Computed values

| crystal | system | theory | remark | lowest harmonic frequency [cm-1] |
|---|---|---|---|---|
| gaseous Zr2(thd)2(OiPr)6 | from the crystal with space group P-1, 1 formula unit per primitive cell, an ordered model of a disordered crystal | rev-vdW-DF2 | - | 10 |
| gaseous Ti(C12H23P)2Cl4 (C12H23P has SMILES C1CCC(PC2CCCCC2)CC1) | derived from the crystal (space group P21/c, 2 formula units per primitive cell) | rev-vdW-DF2 | - | 17 |
| gaseous CuC3F5O2, the monomer of Cu4(C3F5O2)4 (C3F5O2 has SMILES O=C([O-])C(F)(F)C(F)(F)F) | from the crystal with space group P-1, 2 formula units per primitive cell, an ordered model of a disordered crystal | rev-vdW-DF2 | the crystal's bond lengths may be wrong, to judge by measurements | 14 |